{"formula": "TaW4Ru4", "sg": "I4/mmm", "xc": "r²SCAN+rVV10", "volume per atom [Å³ per atom]": 15.2}
{"formula": "Co2PtNi2Al5", "sg": "Amm2", "xc": "vdW-DF-cx", "magnetic moment per atom [μB per atom]": 0.02}
{"formula": "MnAu8Cu2", "sg": "C2/m", "case": "-1.5% biaxial strain in the (100) plane", "xc": "GGA-PBEsol", "magnetic moment per atom [μB per atom]": 0.37}
{"formula": "Mn2O7Sr3", "sg": "I4/mmm, #139", "xc": "PBE+U", "volume per atom [Å³ per atom]": 12.5}
{"formula": "Al5CuRh4", "sg": "P4/mmm, #123", "case": "(001) in-plane biaxial strain of +2.4%", "xc": "HSEsol", "calculated E_gap [eV]": 0.00}
{"formula": "AlO6RuSc2", "sg": "R-3, #148", "xc": "MACE-MPA-0 (machine-learned potential)", "incompressibility [GPa]": 160}
{"formula": "2H-niobium disulfide", "sg": "P63/mmc, #194", "xc": "optB88-vdW", "average DOS within approximately ±0.2 eV of the Fermi level [states/eV per atom]": 0.942}
{"formula": "Ba4Cu2OS5", "sg": "C2/m, #12", "xc": "SOGGA", "remark": "doubtful: it includes the strain energy of another functional's geometry", "formation enthalpy [eV per atom]": -1.52}